First-principles data

monoclinic Ca4Ag2Au5 in P2/m, #10 was studied in DFT (r2SCAN), where its states at the Fermi level equals 0.32 per eV per atom. Within r2SCAN+rVV10, Ba3Au4As4 in C2/m is found to have a states at the Fermi level of 0.15 per eV per atom. FePt4Au in P4/mmm was studied in DFT (r2SCAN), where its states at the Fermi level equals 0.60 per eV per atom. Within DFT (r2SCAN), tetragonal Nb4WIr5 in P4/mmm, #123 is found to have a states at the Fermi level of 0.74 per eV per atom. Within DFT (r2SCAN), Sc2Ag2Zn15 in R-3m is found to have a states at the Fermi level of 0.36 per eV per atom. orthorhombic Ba5Mg2Zn in Pbam, #55 was studied in DFT (r2SCAN), where its states at the Fermi level equals 0.96 per eV per atom. monoclinic CuNiCoO4 in C2/m, #12 was studied in r2SCAN+U, where its states at the Fermi level equals 0.19 per eV per atom. monoclinic La3Pt2Zn4 in C2/m, #12 was studied in DFT (r2SCAN), where its states at the Fermi level equals 0.64 per eV per atom. cubic CrZn7 in Fm-3m, #225 was studied in DFT (r2SCAN), where its states at the Fermi level equals 0.28 per eV per atom. URh2Ge2 in P4/nmm was studied in DFT (r2SCAN), where its states at the Fermi level equals 0.68 per eV per atom. Within DFT (r2SCAN), rhombohedral MgAg5 in R32, #155 is found to have a states at the Fermi level of 0.28 per eV per atom. tetragonal La2RhPd3Ga4 in P-4m2, #115 was studied in DFT (r2SCAN), where its states at the Fermi level equals 0.65 per eV per atom.